Simulation summary

MnAsO₃ [#160] was studied in PBEsol, where its magnetic moment equals 0.80 μB per atom. Al2NP [R3m] (+3% biaxial strain in the (0001) plane) was studied in MACE-MPA-0 (machine-learned potential), where its cell volume per atom equals 15.9 Å³ per atom. MoReS₄ [#187] was studied in r²SCAN (remark: doubtful: it includes the strain energy of another functional's geometry), where its formation energy from the elements equals -0.63 eV per atom. Within PBE+D3, LiAuO [#139] is found to have an incompressibility of 80 GPa.